[PBE0-D3(BJ)//ωB97X-D3(BJ)] gaseous Co(SiCl3)(acac), acac: acetylacetonate: energy of the S = 1/2 state relative to the S = 3/2 state = 43.7 kJ/mol